First-principles data

## Ti at the (11-22)[1-100] symmetric tilt grain boundary in hcp Ru, substituting for Ru 2.3 Å from the boundary plane, one solute atom per 0.95 nm²
DFT (r2SCAN) results
remark: this method missed its lab check
ΔE_seg (bulk Ru substitutional reference, negative = exothermic segregation): -0.10 eV